crystal  space group  case  method  remark  result
4H-SiC  P63mc  Cl on C's site, 4H polytype, charge +3, on the C site with 4 Si at 1.89 Å  DFT (r2SCAN)  such values missed their lab check; the frozen core may make Si's shifts 10 to 20% too large  average change in silicon 2p binding energy from its perfect-crystal value for 3 atoms 2.3 Å from the defect center (initial-state approximation) 2.03 eV; Si 2p initial-state CLS (binding-energy scale, perfect-crystal reference) of one atom at a distance of 2.4 Å from the defect centre 2.07 eV; Si 2p initial-state CLS (binding-energy scale, perfect-crystal reference) of one atom at a distance of 3.2 Å from the defect centre 1.40 eV
beta-Si3N4  P63/m  B on Si's site next to interstitial O, charge -1  DFT (r2SCAN)  such values missed their lab check  Si 2p initial-state CLS (binding-energy scale, perfect-crystal reference) of one atom at a distance of 3.7 Å from the defect centre -0.62 eV; Si 2p initial-state CLS (binding-energy scale, perfect-crystal reference) of one atom at a distance of 3.8 Å from the defect centre -0.50 eV; N 1s initial-state CLS (binding-energy scale, perfect-crystal reference) of one atom at a distance of 3.9 Å from the defect centre -0.37 eV
diamond cubic elemental silicon  Fd-3m  interstitial Nb (Nb_i), q = -1  DFT (r2SCAN)  such values missed their lab check; one k-point can split like atoms by about 0.3 eV; the frozen core may make Si's shifts 10 to 20% too large  Si 2p initial-state CLS (binding-energy scale, perfect-crystal reference) of one atom at a distance of 2.4 Å from the defect centre 0.06 eV; average change in silicon 2p binding energy from its perfect-crystal value for 3 atoms 2.5 Å from the defect center (initial-state approximation) 0.06 eV; average change in silicon 2p binding energy from its perfect-crystal value for 6 atoms 2.8 Å from the defect center (initial-state approximation) -0.25 eV; average change in silicon 2p binding energy from its perfect-crystal value for 5 atoms 4.5 Å from the defect center (initial-state approximation) -0.24 eV; average change in silicon 2p binding energy from its perfect-crystal value for 2 atoms 4.7 Å from the defect center (initial-state approximation) -0.24 eV
alpha-quartz silicon(IV) oxide  P3221  interstitial Si (Si_i), q = +2  DFT (r2SCAN)  such values missed their lab check; the frozen core may make Si's shifts 10 to 20% too large  Si 2p initial-state CLS (binding-energy scale, perfect-crystal reference) of one atom at a distance of 4.1 Å from the defect centre 2.18 eV; Si 2p initial-state CLS (binding-energy scale, perfect-crystal reference) of one atom at a distance of 4.6 Å from the defect centre 2.17 eV; Si 2p initial-state CLS (binding-energy scale, perfect-crystal reference) of one atom at a distance of 4.7 Å from the defect centre 2.23 eV
Si2N2O  Cmc21  B on Si's site next to a vacancy of O, charge +1  DFT (r2SCAN)  such values missed their lab check; the frozen core may make Si's shifts 10 to 20% too large  Si 2p initial-state CLS (binding-energy scale, perfect-crystal reference) of one atom at a distance of 3.4 Å from the defect centre 0.35 eV; Si 2p initial-state CLS (binding-energy scale, perfect-crystal reference) of one atom at a distance of 4.0 Å from the defect centre 0.85 eV; Si 2p initial-state CLS (binding-energy scale, perfect-crystal reference) of one atom at a distance of 4.1 Å from the defect centre 0.84 eV; Si 2p initial-state CLS (binding-energy scale, perfect-crystal reference) of one atom at a distance of 4.7 Å from the defect centre 0.83 eV; Si 2p initial-state CLS (binding-energy scale, perfect-crystal reference) of one atom at a distance of 4.8 Å from the defect centre 0.85 eV